Simulation summary

LAK on r2SCAN geometries gives an O atom (bonded to 2 In and 1 Ga; 3.78 Å from the defect) at interstitial H (charge -1; as a hydroxyl; nearest metals Ga at 2.3 Å, Ga at 2.6 Å, In at 2.6 Å, Ga at 2.6 Å and In at 2.7 Å) in amorphous ternary oxide containing indium and gallium in a mole ratio of 1 to 1 (remark: such values missed their lab check; a learned potential made the glass; metals trap two of the electrons, and in HSE06 such forms are almost never as stable as charge +1; includes a lasting rearrangement of the glass) a C_Q(¹⁷O) of 4.74 MHz. r2SCAN+rVV10 gives interstitial H near the interface of amorphous HfO2 on monolayer WS2 (5.6 Å into the amorphous HfO2 from interface 2, bonded to 1 O at charge +1, bonded to 3 Hf at charge -1) (remark: one site in one model; shallow levels aren't counted; its depth differs with its charge) a charge state of lowest formation energy for EF from Ev to Ec of monolayer WS2 of 1 e. HSE06 predicts that the N-N pair (NO–NO) in ordered Hf0.5Zr0.5O2 [Pc] (polar orthorhombic phase, Hf and Zr in alternate (001) planes, charge +1, spin 1/2, on the O site with 1 Hf and 2 Zr at a mean 2.11 Å and the O site with 1 Hf and 2 Zr at a mean 2.11 Å, about C1 symmetry, nucleus: Zr with 6 O at 2.11 to 2.34 Å and 1 N at 2.19 Å, 3.03 Å from the atom with the most spin) (remark: the isotropic part is numerically unsure by about 3 MHz; the isotropic part lacks core polarization) has an a_iso(⁹¹Zr) of -56.6 MHz. PBEsol ΔSCF on r2SCAN+rVV10 geometries predicts that a surface Ta atom (bonded to 10 Ta, and to 2 F of the adsorbate; level with the adsorbate-free surface's top heavy atom) beside reacted ClF3 (split into Cl (on Ta) and 3 × F (on Ta)) on clean (110) surface of tantalum (adsorbed at a surface density of 0.81 × 10¹⁴ per cm²) (remark: its lab check passed, but had no case like this; other products may be lower) has a Ta 4f7/2 binding energy (referenced to the Fermi level, calibrated to one measured line) of 22.38 eV and a Ta 4f7/2 core-level shift with respect to the substrate line of 0.82 eV. r2SCAN gives an O atom (bonded to 1 In and 3 Zn; 2.81 Å from the defect) at an O vacancy holding two H (charge +2; as one H on metal and a hydroxyl; the missing O was bonded to 2 In and 1 Zn; nearest metals Zn at 1.9 Å, In at 2.0 Å, In at 2.0 Å, In at 3.2 Å and Zn at 3.9 Å) in amorphous In-Zn oxide (In:Zn = 1:2) (remark: such values missed their lab check; a learned potential made the glass; the sign means little, as η is near 1) a C_Q(¹⁷O) of -2.40 MHz and a ηQ of 0.90. r2SCAN gives diffusion of the interstitial H along the coincidence interface of NiAl(110) with Ru(0001) (heterointerface cell of 8:15 surface cells at 30°, Ru lattice strained to fit by -0.2% and -2.2%) (remark: this method missed its lab check; an idealized interface) a segregation energy referenced to the identical defect in bulk NiAl (negative values favor segregation) of -0.60 eV. PBE0-D3(BJ)//ωB97X-D3(BJ) gives the gas-phase protolysis NbH3Cp2 + HI → NbH3CpI + CpH (remark: the same calculation in ωB97M-V missed its lab check on transition metals' reaction enthalpies) a H(products) − H(reactants) at 298 K of 88.5 kJ mol⁻¹. RPBE predicts that Zr diffusion along the coincidence interface between Ir (111) and the O-terminated (0001) face of α-quartz SiO2 (near-coincidence 13:4 cell, rotated through 13.9°, SiO2 layer under -0.4% and -0.4% in-plane strain) (remark: the same calculation in r2SCAN missed its lab check; an idealized interface; metastable, as the host can rebuild around the defect; the defect probably lies lower away from the interface) has a segregation energy relative to the most stable site in bulk Ir (negative = favourable) of -3.39 eV.